DFT results

We ran r2SCAN+rVV10//rev-vdW-DF2 on the bond-breaking step HCHO* → HCO* + H* on chlorine-precovered molybdenum (110), 8.9 Cl nm⁻² (surface cell area 1.12 nm²) (remark: the same calculation in rev-vdW-DF2 missed its lab check on clean surfaces' barriers; the layer rearranges into a higher form than its reference, and a lower one may exist) and found that its activation energy from the adsorbed reactant is 0.62 eV, its reverse Ea relative to isolated adsorbed products is 0.83 eV and its coverage-induced shift of the transition-state energy from its clean-surface value, both relative to the gas phase is 1.90 eV.